Computed values

1. clean Si-Co-Si trilayer-terminated CoSi<sub>2</sub>(111), surface Si atom (bonded to 3 Co and 2 Si, and to C of the adsorbate; level with the adsorbate-free surface's top heavy atom) beside intact adsorbed W(CO)6, coverage = 0.91/nm2: r²SCAN+rVV10 (remark: partly dissociated, with a bond stretched by over 18%; at best metastable, as a reacted form is lower) shortest bond length Si-Co 2.29 Å, longest bond length Si-Co 2.42 Å, shortest bond length Si-Si 2.56 Å, longest bond length Si-Si 2.57 Å, bond length Si-C (to the adsorbate) 1.97 Å